Computed values

the reactant complex of the gas-phase protolysis Ni(EtCp)2 + HCOOH → Ni(EtCp)(HCOO) + EtCpH, triplet; EtCpH: 1-ethylcyclopentadiene by PBE0-D3(BJ)//ωB97X-D3(BJ) (remark: not checked against measurements) => ΔH(298 K) relative to separated reactants -26.2 kJ mol⁻¹
precursor complex in the gas-phase ligand metathesis of WOF4 with SiH2Cl2 giving WH(O)F3 and SiHCl2F, 2S+1 = 1 by r2SCAN-D4//ωB97X-D3(BJ) (remark: not checked against measurements) => ΔH(298 K) relative to separated reactants -27.0 kJ mol⁻¹
exit-channel complex of the gas-phase HfF4 + Si2Cl6 → Hf(SiCl3)F3 + SiCl3F silylation, 2S+1 = 1 by ωB97M-V//ωB97X-D3(BJ) (remark: not checked against measurements) => ΔH(298 K) relative to separated reactants 26.6 kJ mol⁻¹
ZrCl4···CH3SH precursor complex on the gas-phase protolysis pathway to Zr(CH3S)Cl3 + HCl, 2S+1 = 1 by PW6B95-D3(BJ)//ωB97X-D3(BJ) (remark: not checked against measurements) => ΔH(298 K) relative to separated reactants -55.3 kJ mol⁻¹
Al(CH3)ClI···SiH2ICH3 product complex formed by gas-phase ligand exchange between Al(CH3)2Cl and SiH2I2, 2S+1 = 1 by r2SCAN-D4//ωB97X-D3(BJ) (remark: not checked against measurements) => ΔH(298 K) relative to separated reactants -114.9 kJ mol⁻¹
an intermediate of the gas-phase ligand exchange TaH2F3 + BH3 → TaH3F2 + BH2F, singlet, with both the old and the new bonds by PW6B95-D3(BJ)//ωB97X-D3(BJ) (remark: not checked against measurements) => ΔH(298 K) relative to separated reactants -90.6 kJ mol⁻¹
reactant complex of the gas-phase abstraction Rh(EtCp)(chd) + F → Rh(cyclo[C(CHCH3)CHCHCHCH])(chd) + HF, doublet; chd: 1,3-cyclohexadiene by PBE0-D3(BJ)//ωB97X-D3(BJ) (remark: not checked against measurements) => ΔH(298 K) relative to separated reactants -232.5 kJ mol⁻¹
reactant complex of the gas-phase oxidative addition Rh(acac)(cod) + CH3OH → RhH(CH3O)(acac)(cod), singlet; acac: acetylacetonate, cod: 1,5-cyclooctadiene by r2SCAN-D4//ωB97X-D3(BJ) (remark: not checked against measurements) => ΔH(298 K) relative to separated reactants -28.0 kJ mol⁻¹
product complex of the gas-phase protolysis Cu(hfac)(cod) + HI → Cu(cod)I + Hhfac, singlet; Hhfac: hexafluoroacetylacetone (enol), cod: 1,5-cyclooctadiene, hfac: hexafluoroacetylacetonate by PW6B95-D3(BJ)//ωB97X-D3(BJ) (remark: not checked against measurements) => ΔH(298 K) relative to separated reactants -48.2 kJ mol⁻¹
precursor complex in the gas-phase ligand metathesis of RuHCl(CO)3 with SiH4 giving RuH2(CO)3 and SiH3Cl, 2S+1 = 1 by r2SCAN-D4//ωB97X-D3(BJ) (remark: not checked against measurements) => ΔH(298 K) relative to separated reactants -42.1 kJ mol⁻¹
Ti(CH3)Cl3···N2H4 precursor complex on the gas-phase protolysis pathway to Ti(NH2NH)(CH3)Cl2 + HCl, 2S+1 = 1 by ωB97M-V//ωB97X-D3(BJ) (remark: not checked against measurements) => ΔH(298 K) relative to separated reactants -72.7 kJ mol⁻¹
the reactant complex of the gas-phase abstraction Ta(CH3O)5 + F → Ta(CH3O)4(HCHO) + HF, doublet by PW6B95-D3(BJ)//ωB97X-D3(BJ) (remark: not checked against measurements) => ΔH(298 K) relative to separated reactants -247.3 kJ mol⁻¹
the reactant complex of the gas-phase ligand exchange ScHCl2 + BH3 → ScH2Cl + BH2Cl, singlet by r2SCAN-D4//ωB97X-D3(BJ) (remark: not checked against measurements) => ΔH(298 K) relative to separated reactants -254.1 kJ mol⁻¹
the product complex of the gas-phase protolysis Rh(C2H4)2Cp + CH3CH2OH → Rh(CH3CH2O)(C2H4)2 + CpH, singlet by PW6B95-D3(BJ)//ωB97X-D3(BJ) (remark: not checked against measurements) => ΔH(298 K) relative to separated reactants 105.3 kJ mol⁻¹
intermediate of the gas-phase ligand exchange Ni(tmeda)Cl2 + AlI3 → Ni(tmeda)ClI + AlClI2, triplet, with both the old and the new bonds; tmeda: tetramethylethylenediamine by PW6B95-D3(BJ)//ωB97X-D3(BJ) (remark: not checked against measurements) => ΔH(298 K) relative to separated reactants -146.4 kJ mol⁻¹
an intermediate of the gas-phase ligand exchange WO2Cl2 + BBr3 → WO2BrCl + BBr2Cl, singlet, with both the old and the new bonds by ωB97M-V//ωB97X-D3(BJ) (remark: not checked against measurements) => ΔH(298 K) relative to separated reactants 24.7 kJ mol⁻¹